Simulation summary

r²SCAN+D3(BJ)+SOC run on La5Ag4(010) surface (space group C2/m), 8.0 Å film finished: work function φ = 2.9 eV
SOGGA run on Mg3RhCu2 (space group P-3m1) finished: D(E) averaged from about 0.4 eV below to about 0.4 eV above E_F = 0.413 states/eV per atom
hybrid DFT (HSE06) run on dinickel boride (space group I4/mcm), S on the B site, 1 in 8 finished: D(E) averaged from about 0.4 eV below to about 0.4 eV above E_F = 0.317 states/eV per atom
DFT (PBEsol) run on InGa2As2Sb (space group I-4m2), Be on the Ga site, 1 in 10 (remark: doubtful) finished: energy of substitution = 0.6 eV
hybrid DFT (HSE06) run on Hf5C4N (space group Immm), (010) surface, 4.6 Å film finished: D(E) averaged from about 0.2 eV below to about 0.2 eV above E_F = 0.187 states/eV per atom
r²SCAN+D3(BJ)-ATM run on Ti10BC5Si4 (space group P2/m) (remark: doubtful: it includes the strain energy of another functional's geometry) finished: formation energy from the elements = -0.9 eV atom⁻¹
rev-vdW-DF2 run on Tl2TaNbO2Br8 (space group P1) finished: formation energy from the elements = -1.5 eV atom⁻¹
DFT (PBEsol) run on Y3AgZn2(110) surface (space group P4/mmm), 5.0 Å film finished: work function φ = 3.3 eV
DFT (r2SCAN) run on Ba4Mg4Si3Ge (space group Pm) (remark: doubtful: the gap is so narrow that the bands may be inverted) finished: hole effective mass (harmonic mean over directions) = 0.236 mₑ
OFR2 run on ordered NbMo0.5W2.5 (space group Immm) finished: D(E) averaged from about 0.4 eV below to about 0.4 eV above E_F = 0.430 states/eV per atom, ΔE_mix vs. Immm NbMo3 and Immm NbW3 = 8.977 meV atom⁻¹
r²SCAN+SOC run on Sr6RhSb2 (space group P-62m), (10-10) surface, 7.5 Å film (remark: doubtful: it includes the strain energy of another functional's geometry) finished: surface energy σ = 0.5 J/m2
DFT (r2SCAN) run on CaNi2Ga2, (100) film, about 8 Å thick finished: D(E) averaged from about 0.2 eV below to about 0.2 eV above E_F = 0.551 states/eV per atom
hybrid DFT (HSE06) run on Rb2PdBr4Cl2(101) surface (space group I4/mmm), 17.6 Å film finished: EA = 5.2 eV
EAM (force field) run on Pd7Cu2 (space group C2/m) finished: modulus of rigidity (Hill average) = 49.59 GPa, aggregate Young's modulus Y (VRH) = 136.3 GPa, polycrystalline Poisson's ratio ν (Hill average) = 0.374, speed of sound (longitudinal, polycrystalline) = 4.661 km s⁻¹, polycrystalline shear wave velocity = 2.092 km s⁻¹, Debye temperature (elastic) = 290.1 K
DFT (r2SCAN) run on CsClF6 (space group R-3m), Se on the Cl site, 1 in 4 finished: total magnetic moment per cell = 1 μ_B, largest atomic spin magnetic moment = 0.193 μ_B
PBEsol+DMFT run on ErFe2Si2(100) surface (space group I4/mmm), 3.9 Å film finished: largest long-lived d-shell local moment in the paramagnetic state = 1.149 μ_B, largest instantaneous d-shell moment m_inst = 2.006 μ_B, mass enhancement m*/m = 2.650
DFT (r2SCAN) run on In3Ga3SSe5, Zn substituting for Ga (next to 1 In, 2 S and 1 Se) in a sheet, 1 in 9 finished: ionization potential (IP) = 6.0 eV
hybrid DFT (HSE06) run on KInW2O8 (space group P-3m1) finished: computed maximum bandgap in the neighbourhood of the Fermi energy = 6.358 eV, computed E_gap (HOMO-LUMO) = 6.358 eV
DFT (PBEsol) run on wolframite-type GaTaO4 (space group P2/c), Rh substituting for Ta, 1 in 4 finished: total magnetic moment per cell = 2 μ_B, largest atomic spin magnetic moment = 0.741 μ_B
DFT (PBEsol) run on In2GaAl3Sb6 (space group Pm), Si substituting for Sb (site 4 of 6), 1 in 24 (remark: doubtful) finished: energy of substitution = 0.9 eV
PET-OMat-S (machine-learned potential) run on TaMo3S7Te (space group P3m1), neutral missing Mo atom (site 1 of 3), 36-atom cell, from the pure elements (remark: doubtful: it includes the strain energy of another functional's geometry) finished: E_form = 3.7 eV
DFT (r2SCAN) run on Lu3TlC (space group Pm-3m), Cl substituting for C, 1 in 8 finished: energy of substitution = 0.3 eV
DFT (PBEsol) run on MnGaAl (space group Amm2) finished: volume = 15 Å³ per atom
DFT (r2SCAN) run on Ca2Ir2GaAl (space group C2/c), Ru on the Ir site, 1 in 8 finished: D(E) averaged from about 0.4 eV below to about 0.4 eV above E_F = 0.395 states/eV per atom
DFT (PBEsol) run on U2Ir2Sn (space group P4/mbm) finished: computed energy band gap = 0.0 eV
hybrid DFT (HSE06) run on Zr2RuPd (space group P4/mmm), neutral Ru-on-Zr antisite defect, 32-atom cell finished: D(E) averaged from about 0.4 eV below to about 0.4 eV above E_F = 0.549 states/eV per atom
DFT (PBEsol) run on Cu2NiIn (space group Cmcm) finished: computed energy band gap = 0.0 eV
hybrid DFT (HSE06) run on La3Zn8In3 (space group C2/m), Ga on the In site (8-fold site), 1 in 6 finished: D(E) averaged from about 0.4 eV below to about 0.4 eV above E_F = 0.423 states/eV per atom
DFT (r2SCAN) run on TiMoS2Se2 (space group P3m1), Cl on the S site (next to 3 Ti), 1 in 8 (remark: doubtful: it includes the strain energy of another functional's geometry) finished: energy of substitution = -0.6 eV
DFT (r2SCAN) run on Ge7Si5C4 (space group P1) finished: a = 3.515 Å, b = 6.243 Å, lattice parameter c = 12.16 Å
DFT (r2SCAN) run on TaTi2Ni3Al18 (space group C2) finished: Ti–neighbour distance averaged over the 12 closest atoms = 2.788 Å, Ta–neighbour distance averaged over the 12 closest atoms = 2.784 Å
hybrid DFT (HSE06) run on TaNbO5 (space group P2/m), Cl on the O site (site 4 of 6), 1 in 20 finished: computed maximum bandgap in the neighbourhood of the Fermi energy = 2.093 eV, computed E_gap (HOMO-LUMO) = 0.989 eV, total magnetic moment per cell = 1 μ_B, largest atomic spin magnetic moment = 0.279 μ_B